Simulation summary

According to ωB97M-V/SMD//B3LYP-D4 with no outer waters, the aqueous conversion of [Zr(C4H4O6)(OH)(H2O)4]⁺ (distorted pentagonal bipyramidal, singlet, ligand bound by 1 alcohol O and 1 carboxyl O, protonated at alcohol O and carboxyl O) to [Zr(C4H4O6)(OH)(H2O)3]⁺ (capped trigonal prismatic, singlet, ligand bound by 1 alcohol OH and 2 carboxyl O, protonated at alcohol O and coordinated alcohol O) (balanced by liquid water; ligand, in any protonation state: L-tartrate) (remark: not checked against measurements) has a standard-state Gibbs free energy change (25 °C) of 7.5 kJ/mol.
At the ωB97M-V/SMD//B3LYP-D4 with no outer waters level, the aqueous conversion of [Hg(C10H12N2O8)(H2O)]²⁻ (distorted capped trigonal prismatic, singlet, ligand bound by 2 amine N and 4 carboxyl O) to [Hg(C10H12N2O8)]²⁻ (octahedral, singlet, ligand bound by 2 amine N and 4 carboxyl O) (balanced by liquid water; ligand, in any protonation state: ethylenediaminetetraacetate) (remark: not checked against measurements) shows a standard-state Gibbs free energy change (25 °C) of -1.1 kJ/mol.
According to PBE0-D3(BJ)/SMD//B3LYP-D4 with no outer waters, the aqueous conversion of [Zr(C4H2O4)(OH)2(H2O)2] (distorted octahedral, singlet, ligand bound by 2 carboxyl O) to [Zr(C4H3O4)(OH)3(H2O)2] (octahedral, singlet, ligand bound by 1 carboxyl O, protonated at carboxyl O) (balanced by liquid water; ligand, in any protonation state: maleate) (remark: not checked against measurements) has a standard-state Gibbs free energy change (25 °C) of 1.3 kJ/mol.
According to PBE0-D3(BJ)/SMD//B3LYP-D4 with no outer waters, the aqueous conversion of [Ru(CH2N5)(CH3N5)(OH)2(H2O)2] (octahedral, doublet, ligand bound by 2 ring N, protonated at ring N) to [Ru(CH2N5)2(OH)(H2O)3] (octahedral, doublet, ligand bound by 2 ring N) (balanced by liquid water; ligand, in any protonation state: 5-aminotetrazolate) (remark: not checked against measurements) has a standard-state Gibbs free energy change (25 °C) of 6.3 kJ/mol.
According to ωB97M-V/SMD//B3LYP-D4 with no outer waters, the aqueous conversion of [Cu(NH3)(H2O)5]³⁺ (octahedral, triplet) to [Cu(NH3)(H2O)5]³⁺ (octahedral, singlet) (remark: not checked against measurements) has a standard-state Gibbs free energy change (25 °C) of 51.8 kJ/mol.
At the LC-ωPBE-D3(BJ)/SMD//B3LYP-D4 with no outer waters level, the aqueous conversion of [Fe(C2H7NO)(OH)(H2O)2]⁺ (distorted trigonal bipyramidal, quintet, ligand bound by 1 alcohol OH and 1 amine N, protonated at coordinated alcohol O) to [Fe(C2H7NO)(OH)(H2O)4]⁺ (octahedral, quintet, ligand bound by 1 amine N, protonated at alcohol O) (balanced by liquid water; ligand, in any protonation state: ethanolamine) (remark: not checked against measurements) shows a standard-state Gibbs free energy change (25 °C) of 15.9 kJ/mol.
At the PBE0-D3(BJ)/SMD//B3LYP-D4 with no outer waters level, the aqueous conversion of [WOF4(H2O)]⁻ (distorted octahedral, doublet) to [WOF4]⁻ (square pyramidal, doublet) (balancing H2O in the liquid state) (remark: not checked against measurements) shows a standard-state Gibbs free energy change (25 °C) of 5.3 kJ/mol.
At the LC-ωPBE-D3(BJ)/SMD//B3LYP-D4 with no outer waters level, the aqueous conversion of [Ce(NO3)(H2O)8]³⁺ (tricapped trigonal prismatic, singlet, ligand bound by 1 O) to [Ce(NO3)(H2O)7]³⁺ (capped square antiprismatic, singlet, ligand bound by 2 O) (balanced by liquid water; ligand, in any protonation state: nitrate) (remark: not checked against measurements) shows a standard-state Gibbs free energy change (25 °C) of -20.8 kJ/mol.
According to r2SCAN-D4/SMD//B3LYP-D4 with no outer waters, the aqueous conversion of [Te(H2PO4)(OH)3] (seesaw, singlet, ligand bound by 1 phosphoryl O, protonated at phosphoryl O ×2) to [Te(H2PO4)(OH)3(H2O)] (square pyramidal, singlet, ligand bound by 1 phosphoryl O, protonated at phosphoryl O ×2) (balanced by liquid water; ligand, in any protonation state: phosphate) (remark: not checked against measurements) has a standard-state Gibbs free energy change (25 °C) of 6.1 kJ/mol.
According to PBE0-D3(BJ)/SMD//B3LYP-D4 with no outer waters, the aqueous conversion of [Ce(P2O7)(H2O)6]⁻ (square antiprismatic, doublet, ligand bound by 2 phosphoryl O) to [Ce(P2O7)(H2O)5]⁻ (dodecahedral, doublet, ligand bound by 3 phosphoryl O) (balanced by liquid water; ligand, in any protonation state: pyrophosphate) (remark: not checked against measurements) has a standard-state Gibbs free energy change (25 °C) of 12.5 kJ/mol.
At the r2SCAN-D4/SMD//B3LYP-D4 with no outer waters level, the aqueous conversion of [Pt(C2H6NO)(H2O)2]⁺ (square planar, singlet, ligand bound by 1 alcohol O and 1 amine N) to [Pt(C2H7NO)(OH)(H2O)]⁺ (square planar, singlet, ligand bound by 1 alcohol OH and 1 amine N, protonated at coordinated alcohol O) (balanced by liquid water; ligand, in any protonation state: ethanolamine) (remark: not checked against measurements) shows a standard-state Gibbs free energy change (25 °C) of 4.3 kJ/mol.
According to LC-ωPBE-D3(BJ)/SMD//B3LYP-D4 with no outer waters, the aqueous conversion of [WO2(C2H4O2)(OH)(H2O)]⁻ (distorted octahedral, singlet, ligand bound by 2 alcohol O) to [WO2(C2H4O2)(OH)]⁻ (trigonal bipyramidal, singlet, ligand bound by 2 alcohol O) (balanced by liquid water; ligand, in any protonation state: ethylene glycol) (remark: not checked against measurements) has a standard-state Gibbs free energy change (25 °C) of -13.8 kJ/mol.
At the r2SCAN-D4/SMD//B3LYP-D4 with no outer waters level, the aqueous conversion of [Zn(C5H7O2)2(H2O)2] (octahedral, singlet, ligand bound by 4 carbonyl O) to [Zn(C5H7O2)2] (tetrahedral, singlet, ligand bound by 4 carbonyl O) (balanced by liquid water; ligand, in any protonation state: acetylacetonate) (remark: not checked against measurements) shows a standard-state Gibbs free energy change (25 °C) of 3.5 kJ/mol.
At the LC-ωPBE-D3(BJ)/SMD//B3LYP-D4 with no outer waters level, the aqueous conversion of [Cu(C8H4O4)(H2O)2]⁻ (T-shaped, singlet, ligand bound by 1 carboxyl O) to [Cu(C8H4O4)(H2O)]⁻ (linear, singlet, ligand bound by 1 carboxyl O) (balanced by liquid water; ligand, in any protonation state: phthalate) (remark: not checked against measurements) shows a standard-state Gibbs free energy change (25 °C) of -7.7 kJ/mol.
According to r2SCAN-D4/SMD//B3LYP-D4 with no outer waters, the aqueous conversion of [Sn(NO3)(OH)(H2O)] (roughly pyramidal, with the ion at the apex, singlet, ligand bound by 2 O) to [Sn(NO3)(OH)(H2O)3] (square pyramidal, singlet, ligand bound by 1 O) (balanced by liquid water; ligand, in any protonation state: nitrate) (remark: not checked against measurements) has a standard-state Gibbs free energy change (25 °C) of 18.4 kJ/mol.
At the PBE0-D3(BJ)/SMD//B3LYP-D4 with no outer waters level, the aqueous conversion of [Y(H3SiO4)(OH)(H2O)6]⁺ (square antiprismatic, singlet, ligand bound by 1 O, protonated at O ×3) to [Y(H3SiO4)(OH)(H2O)5]⁺ (capped trigonal prismatic, singlet, ligand bound by 1 O, protonated at O ×3) (balanced by liquid water; ligand, in any protonation state: silicate) (remark: not checked against measurements) shows a standard-state Gibbs free energy change (25 °C) of -4.0 kJ/mol.
At the r2SCAN-D4/SMD//B3LYP-D4 with no outer waters level, the aqueous conversion of [TeF3(OH)2]⁻ (distorted square pyramidal, singlet) to [TeOF3]⁻ (seesaw, singlet) (balancing H2O in the liquid state) (remark: not checked against measurements) shows a standard-state Gibbs free energy change (25 °C) of 5.5 kJ/mol.
According to r2SCAN-D4/SMD//B3LYP-D4 with no outer waters, the aqueous conversion of [In(C6H18N4)(H2O)2]³⁺ (distorted octahedral, singlet, ligand bound by 4 amine N) to [In(C6H19N4)(OH)(H2O)2]³⁺ (octahedral, singlet, ligand bound by 3 amine N, protonated at amine N) (balanced by liquid water; ligand, in any protonation state: triethylenetetramine) (remark: not checked against measurements) has a standard-state Gibbs free energy change (25 °C) of 2.5 kJ/mol.
According to PBE0-D3(BJ)/SMD//B3LYP-D4 with no outer waters, the aqueous conversion of [Zn(NH2OH)3(H2O)3]²⁺ (octahedral, singlet, ligand bound by 1 O on N and 2 amine N, protonated at O on N ×2 and amine N) to [Zn(NH2OH)3(H2O)2]²⁺ (trigonal bipyramidal, singlet, ligand bound by 3 amine N, protonated at O on N ×3) (balanced by liquid water; ligand, in any protonation state: hydroxylamine) (remark: not checked against measurements) has a standard-state Gibbs free energy change (25 °C) of 4.5 kJ/mol.
At the PBE0-D3(BJ)/SMD//B3LYP-D4 with no outer waters level, the aqueous conversion of [Pb(C2H7O7P2)(H2O)4]⁺ (distorted pentagonal pyramidal, singlet, ligand bound by 2 phosphoryl O, protonated at alcohol O and phosphoryl O ×3) to [Pb(C2H7O7P2)(H2O)2]⁺ (seesaw, singlet, ligand bound by 2 phosphoryl O, protonated at alcohol O and phosphoryl O ×3) (balanced by liquid water; ligand, in any protonation state: 1-hydroxyethane-1,1-diphosphonate) (remark: not checked against measurements) shows a standard-state Gibbs free energy change (25 °C) of -10.7 kJ/mol.
According to LC-ωPBE-D3(BJ)/SMD//B3LYP-D4 with no outer waters, the aqueous conversion of [Ga(CH2N5)(CH3N5)(OH)2(H2O)] (trigonal bipyramidal, singlet, ligand bound by 2 ring N, protonated at ring N) to [Ga(CH2N5)(CH3N5)(OH)2] (tetrahedral, singlet, ligand bound by 2 ring N, protonated at ring N) (balanced by liquid water; ligand, in any protonation state: 5-aminotetrazolate) (remark: not checked against measurements) has a standard-state Gibbs free energy change (25 °C) of -15.4 kJ/mol.
At the PBE0-D3(BJ)/SMD//B3LYP-D4 with no outer waters level, the aqueous conversion of [Hf(C6H4O2)2(OH)(H2O)2]⁻ (pentagonal bipyramidal, singlet, ligand bound by 4 phenolic O) to [Hf(C6H4O2)(C6H5O2)(OH)2(H2O)]⁻ (octahedral, singlet, ligand bound by 3 phenolic O, protonated at phenolic O) (balanced by liquid water; ligand, in any protonation state: catecholate) (remark: not checked against measurements) shows a standard-state Gibbs free energy change (25 °C) of 5.0 kJ/mol.
According to r2SCAN-D4/SMD//B3LYP-D4 with no outer waters, the aqueous conversion of [Cu(C7H6N2)(H2O)5]²⁺ (octahedral, doublet, ligand bound by 1 ring N, protonated at ring N) to [Cu(C7H6N2)(H2O)4]²⁺ (square pyramidal, doublet, ligand bound by 1 ring N, protonated at ring N) (balanced by liquid water; ligand, in any protonation state: benzimidazole) (remark: not checked against measurements) has a standard-state Gibbs free energy change (25 °C) of 3.4 kJ/mol.
According to ωB97M-V/SMD//B3LYP-D4 with no outer waters, the aqueous conversion of [Mo(C2H4NO2)(OH)3(H2O)] (distorted octahedral, triplet, ligand bound by 1 amine N and 1 carboxyl O) to [MoO(C2H4NO2)(OH)(H2O)2] (octahedral, singlet, ligand bound by 1 amine N and 1 carboxyl O) (balanced by liquid water; ligand, in any protonation state: glycinate) (remark: not checked against measurements) has a standard-state Gibbs free energy change (25 °C) of 9.4 kJ/mol.
According to ωB97M-V/SMD//B3LYP-D4 with no outer waters, the aqueous conversion of [CrO3(C2H4O2)] (tetrahedral, singlet, ligand bound by 1 carboxyl O, protonated at carboxyl O) to [CrO2(C2H3O2)(OH)] (tetrahedral, singlet, ligand bound by 1 carboxyl O) (balanced by liquid water; ligand, in any protonation state: acetate) (remark: not checked against measurements) has a standard-state Gibbs free energy change (25 °C) of 5.8 kJ/mol.
According to r2SCAN-D4/SMD//B3LYP-D4 with no outer waters, the aqueous conversion of [Zr(P2O7)(H2O)6] (square antiprismatic, singlet, ligand bound by 2 phosphoryl O) to [Zr(HP2O7)(OH)(H2O)4] (pentagonal bipyramidal, singlet, ligand bound by 2 phosphoryl O, protonated at phosphoryl O) (balanced by liquid water; ligand, in any protonation state: pyrophosphate) (remark: not checked against measurements) has a standard-state Gibbs free energy change (25 °C) of -14.6 kJ/mol.
At the PBE0-D3(BJ)/SMD//B3LYP-D4 with no outer waters level, the aqueous conversion of [Cu(C4H4O4)(H2O)]⁻ (distorted T-shaped, singlet, ligand bound by 2 carboxyl O) to [Cu(C4H4O4)(H2O)2]⁻ (T-shaped, singlet, ligand bound by 1 carboxyl O) (balanced by liquid water; ligand, in any protonation state: succinate) (remark: not checked against measurements) shows a standard-state Gibbs free energy change (25 °C) of 14.4 kJ/mol.
According to ωB97M-V/SMD//B3LYP-D4 with no outer waters, the aqueous conversion of [TaO(C5H7O2)2(OH)] (distorted octahedral, singlet, ligand bound by 4 carbonyl O) to [Ta(C5H7O2)2(OH)3] (capped octahedral, singlet, ligand bound by 4 carbonyl O) (balanced by liquid water; ligand, in any protonation state: acetylacetonate) (remark: not checked against measurements) has a standard-state Gibbs free energy change (25 °C) of 22.2 kJ/mol.
At the r2SCAN-D4/SMD//B3LYP-D4 with no outer waters level, the aqueous conversion of [Hg(C2H3N3)2(H2O)3]²⁺ (distorted square pyramidal, singlet, ligand bound by 2 ring N, protonated at ring N ×2) to [Hg(C2H3N3)2(H2O)]²⁺ (T-shaped, singlet, ligand bound by 2 ring N, protonated at ring N ×2) (balanced by liquid water; ligand, in any protonation state: 1,2,4-triazole) (remark: not checked against measurements; a structure keeps a stray imaginary mode) shows a standard-state Gibbs free energy change (25 °C) of -3.2 kJ/mol.
According to ωB97M-V/SMD//B3LYP-D4 with no outer waters, the aqueous conversion of [Cr(C4H5O6)(H2O)4]²⁺ (octahedral, quartet, ligand bound by 1 alcohol OH and 1 carboxyl O, protonated at alcohol O, carboxyl O and coordinated alcohol O) to [Cr(C4H5O6)(H2O)5]²⁺ (octahedral, quartet, ligand bound by 1 carboxyl O, protonated at alcohol O ×2 and carboxyl O) (balanced by liquid water; ligand, in any protonation state: L-tartrate) (remark: not checked against measurements) has a standard-state Gibbs free energy change (25 °C) of -0.5 kJ/mol.
At the r2SCAN-D4/SMD//B3LYP-D4 with no outer waters level, the aqueous conversion of [Ba(C6H6O7)(H2O)8] (distorted bicapped square antiprismatic, singlet, ligand bound by 1 alcohol OH and 1 carboxyl O, protonated at carboxyl O and coordinated alcohol O) to [Ba(C6H6O7)(H2O)5] (pentagonal bipyramidal, singlet, ligand bound by 2 carboxyl O, protonated at alcohol O and carboxyl O) (balanced by liquid water; ligand, in any protonation state: citrate) (remark: not checked against measurements) shows a standard-state Gibbs free energy change (25 °C) of -18.0 kJ/mol.
At the ωB97M-V/SMD//B3LYP-D4 with no outer waters level, the aqueous conversion of [Bi(C3H4N2)2(H2O)6]³⁺ (dodecahedral, singlet, ligand bound by 2 ring N, protonated at ring N ×2) to [Bi(C3H4N2)2(H2O)4]³⁺ (pentagonal pyramidal, singlet, ligand bound by 2 ring N, protonated at ring N ×2) (balanced by liquid water; ligand, in any protonation state: imidazole) (remark: not checked against measurements) shows a standard-state Gibbs free energy change (25 °C) of -2.8 kJ/mol.